Computed values

Within RPBE, intergranular diffusion of chlorine along the Σ3(112)[1-10] symmetrical tilt boundary of bcc tungsten (remark: the same calculation in r2SCAN missed its lab check; metastable, as the host can rebuild around the defect) is found to have an Em(Cl_i) along [1-10], interstitial or interstitialcy of 1.43 eV and an Em(Cl_i) along [11-1], interstitial or interstitialcy of 1.26 eV.

Cl diffusion along the Σ5 (001) twist grain boundary in fcc Ir was studied in PBEsol (remark: the same calculation in r2SCAN missed its lab check; may depend on the cell's width), where its Em(Cl_i) along [310], interstitial or interstitialcy equals 2.09 eV and its Em(Cl_i) along [-130], interstitial or interstitialcy equals 2.09 eV.